Simulation summary

Task: estimate the DFT-r2SCAN result for orthorhombic Ca2PtSi [Cmcm].
Answer: E_form -0.84 eV atom⁻¹

Task: estimate the r2SCAN+rVV10 result for CsIn2Te4 [C2/m].
Answer: E_form -0.57 eV atom⁻¹